{"compound": "Ni at the Σ27 (115)[1-10] symmetric tilt grain boundary in fcc Cu", "system": "one solute atom per 1.00 nm²", "method": "PBEsol", "remark": "only its sign in r2SCAN was checked against measurements", "Rice-Wang change in the work of separation per solute atom (negative if embrittling) (solute at its most stable site on either fracture surface) [eV]": 0.03}
{"compound": "Mn at the Σ5 (001) twist grain boundary in bcc Mo", "system": "one solute atom per 0.99 nm²", "method": "PBEsol", "remark": "only its sign in r2SCAN was checked against measurements", "Rice-Wang change in the work of separation per solute atom (negative if embrittling) (solute left where the cleavage finds it) [eV]": 0.29}